Calculated properties

Crystal, Space group, System, Method, Remark, Result, measured
Co, Fm-3m, "substitutional nickel atom, site fraction 1/27", WC, -, N(E) within ~0.4 eV of EF 1.133 states/eV per atom; spin polarisation near the Fermi level -61.00 %; net spin magnetization integrated over the cell 43.01 μB; highest spin moment of any atom 1.690 μB, -
AlInN4Sc2, Pmm2, -, DFT-PBEsol, -, Al–neighbour distance averaged over the 6 closest atoms 2.170 angstrom, -
zinc-blende AsGa(110) surface, F-43m, 8.2 Å thick layer, MS2, -, theoretical smallest valence-to-conduction band gap at the same k-point 1.416 eV, "bulk AsGa (cubic, F-43m): band gap = 1.42 eV (direct)"
CdI4Pb, P3m1, "neutral iodine-site vacancy (site 1 of 4), supercell of 24 atoms", PBE+D3(BJ), -, "avg. 1NN radial relaxation around the defect (+ outward, − inward) -0.218 angstrom; maximum host-atom displacement 0.291 angstrom", -
NbSe4V, P-6m2, "neutral vanadium-site vacancy, 24-atom supercell, elemental reference states", PBE+D3(BJ), -, formation enthalpy 3.79 eV, -
Al2O3, R3m, "(11-20) surface, 6.0 Å film", HSE06@PBE, -, electron affinity χ 2.13 eV, Al2O3 (phase not stated): electron affinity = 1 eV
Mn3Sn(0001) surface, P63/mmc, 6.4 Å thick layer, DFT-PBE, -, workfunction 4.04 eV, -
BiLiO3(11-20) surface, R-3c, 10.9 Å thick layer, DFT (r2SCAN), doubtful: it includes the strain energy of another functional's geometry, E_surf 1.24 J/m2, -
CuInSTe(11-20) surface, R3m, 8.4 Å thick layer, vdW-DF-cx, -, electron affinity χ 4.75 eV, -
GaInSeTe, -, nanosheet, hybrid DFT (HSE06), doubtful, electron affinity χ 3.96 eV, -
CdLa2Pd2, P4/mbm, -, optB86b-vdW, -, N(E) within ~0.4 eV of EF 0.647 states/eV per atom, -
MgS2Se2Zn3, P3m1, -, DFT (r2SCAN), doubtful: it includes the strain energy of another functional's geometry, formation energy -1.04 eV per atom, -